Task: estimate the rev-vdW-DF2 result for a substitutional Ga impurity at a lattice site 0.7 Å beneath the (111) surface of Mo.
Answer: height of Ga above the clean surface's top atoms -0.57 Å, displacement of Ga from the lattice site 0.16 Å, distance from Ga to the nearest Mo 2.69 Å, Bader charge of Ga -0.31 e and largest displacement of a host atom 0.07 Å

Task: estimate the rev-vdW-DF2 result for a substitutional Ga impurity at a lattice site 3.0 Å beneath the (10-10) surface of Ru.
Answer: height of Ga above the clean surface's top atoms -3.04 Å, displacement of Ga from the lattice site 0.04 Å, distance from Ga to the nearest Ru 2.67 Å, Bader charge of Ga 0.46 e and largest displacement of a host atom 0.04 Å

Q: What does rev-vdW-DF2 give for a single Ga-for-Si substitution 3.0 Å under the mixed Co–Si termination of CoSi(100)?
A: The height of Ga above the clean surface's top atoms is -2.96 Å, the displacement of Ga from the lattice site is 0.03 Å, the distance from Ga to the nearest Co is 2.37 Å, the distance from Ga to the nearest Si is 2.71 Å, the Bader charge of Ga is 0.37 e and the largest displacement of a host atom is 0.11 Å.

Task: estimate the rev-vdW-DF2 result for Ga substituting for one Ir atom in the first layer of the Ir(100) surface (remark: the real surface reconstructs, unlike this one).
Answer: height of Ga above the clean surface's top atoms 0.26 Å, displacement of Ga from the lattice site 0.26 Å, distance from Ga to the nearest Ir 2.76 Å, Bader charge of Ga 0.54 e and largest displacement of a host atom 0.03 Å

Q: What does rev-vdW-DF2 give for Ga in place of one W atom in the top plane of the W(100) surface?
A: The height of Ga above the clean surface's top atoms is 0.14 Å, the displacement of Ga from the lattice site is 0.29 Å, the distance from Ga to the nearest W is 2.77 Å, the Bader charge of Ga is -0.12 e and the largest displacement of a host atom is 0.26 Å.

Task: estimate the rev-vdW-DF2 result for the Al-terminated Al3Ta(110) surface with one Al atom at 1.1 Å depth replaced by Ga.
Answer: height of Ga above the clean surface's top atoms -0.95 Å, displacement of Ga from the lattice site 0.10 Å, distance from Ga to the nearest Al 2.72 Å, distance from Ga to the nearest Ta 2.72 Å, Bader charge of Ga -0.65 e and largest displacement of a host atom 0.02 Å